{"compound": "LuHCl", "system": "neutral H vacancy in a sheet, 24-atom cell, from the pure elements", "method": "DFT-r2SCAN", "formation enthalpy [eV]": 0.82}
{"compound": "cubic rubidium actinium osmium oxide (Rb2AcOsO6)", "space_group": "Fm-3m", "method": "DFT-HSE06", "remark": "doubtful: it includes the strain energy of another functional's geometry", "E_form [eV per atom]": -1.75}